r2SCAN+rVV10 gives a neutral O interstitial in Zr3PtS8 [R-3m] (24-atom cell) a total magnetization of the cell of 1.926 μ_B and a maximum spin magnetic moment on a single atom of 1.192 μ_B.
r2SCAN predicts that a N dopant on an O site (site 2 of 6) in orthorhombic ordered Hf0.75Zr0.25O2 [Pmm2, No. 25] (12.5% N-doped) (remark: doubtful) has a total magnetization of the cell of 1 μ_B and a maximum spin magnetic moment on a single atom of 0.498 μ_B.
PBEsol gives a S dopant on a N site in a sheet of TiNI (substitution level 1/8) (remark: doubtful) a total magnetization of the cell of 0.492 μ_B and a maximum spin magnetic moment on a single atom of 0.047 μ_B.
AM05 predicts that a neutral Mn vacancy in spinel Sc2MnSe4 (28-atom host supercell) has a total magnetization of the cell of 13 μ_B and a maximum spin magnetic moment on a single atom of 4.199 μ_B.
r2SCAN gives a Ru dopant on a Ta site (6-fold site) in monoclinic MgTiTa2O8 [P2, No. 3] (substitution level 1/4) a total magnetization of the cell of 3 μ_B and a maximum spin magnetic moment on a single atom of 1.497 μ_B.
r2SCAN predicts that a neutral Sn vacancy in monoclinic ordered Sn0.5Ge0.25Si0.25O2 [P2/m, No. 10] (48-atom host supercell) (remark: doubtful) has a total magnetization of the cell of 3.995 μ_B.
PBEsol gives a C dopant on a N site (site 8 of 8) in monoclinic ordered Sn1.5GeSi0.5N4 [Pm, No. 6] (6.25% C-doped) a total magnetization of the cell of 0.999 μ_B and a maximum spin magnetic moment on a single atom of 0.341 μ_B.
r2SCAN+rVV10 predicts that In substituting for Sn in dolomite-type SrB2SnO6 [R-3] (1 in 4) has a total magnetization of the cell of 1 μ_B and a maximum spin magnetic moment on a single atom of 0.061 μ_B.
PBEsol predicts that Hg substituting for Ga (4-fold site) in β-Ga2O3 [C2/m] (8.33% Hg) has a total magnetization of the cell of 1 μ_B and a maximum spin magnetic moment on a single atom of 0.181 μ_B.
LAK gives a S dopant on a P site in a sheet of AgBiPCl (with 25% sulfur and +1% equibiaxial strain in the sheet plane) (remark: doubtful) a total magnetization of the cell of 1 μ_B and a maximum spin magnetic moment on a single atom of 0.222 μ_B.
r2SCAN+rVV10 gives a Te dopant on a Cl site (9-fold site) in monoclinic BaSrF2ClI [Pm, No. 6] (12.5% Te-doped) a total magnetization of the cell of 1 μ_B and a maximum spin magnetic moment on a single atom of 0.555 μ_B.
PBEsol gives a neutral In vacancy in orthorhombic ordered In0.5Ga0.5S [Pmn21, No. 31] (32-atom host supercell) (remark: doubtful: the moment doesn't fit the electron count, so bands are partly filled on this k-mesh) a total magnetization of the cell of 0.629 μ_B and a maximum spin magnetic moment on a single atom of 0.147 μ_B.